Q: What does r²SCAN give for MoAc₂O₆ [I4₁/acd]?
A: The shear modulus is 44 GPa and the Young's modulus is 115 GPa.